DFT results

ScGaAl2N4 (P-42m) was studied in DFT-PBEsol, where its elastic stiffness coefficient c13 equals 151.6 GPa, its elastic stiffness coefficient c33 equals 244.0 GPa, its elastic stiffness coefficient c44 equals 109.5 GPa, its ν (Hill average) equals 0.313, its longitudinal wave speed cL in a polycrystal equals 8.393 km s⁻¹ and its transverse elastic wave velocity in the polycrystal equals 4.376 km s⁻¹.
Within PBE+D3(BJ), BiSbSe2Te (R3m) is found to have an elastic stiffness coefficient c13 of 26.71 GPa, an elastic stiffness coefficient c33 of 49.21 GPa, an elastic stiffness coefficient c44 of 31.15 GPa and a ν (Hill average) of 0.242.
YTlO3 (R32) was studied in r2SCAN+D3(BJ), where its elastic stiffness coefficient c13 equals 104.3 GPa, its elastic stiffness coefficient c33 equals 165.6 GPa and its elastic stiffness coefficient c44 equals 40.70 GPa.
Within GFN1-xTB (tight binding), SnSi5C6 (R3) is found to have an elastic stiffness coefficient c13 of 80.24 GPa, an elastic stiffness coefficient c33 of 435.6 GPa, an elastic stiffness coefficient c44 of 95.54 GPa, a ν (Hill average) of 0.243, a calculated Vickers hardness (empirical relation) of 17.98 GPa and a longitudinal wave speed cL in a polycrystal of 9.418 km s⁻¹.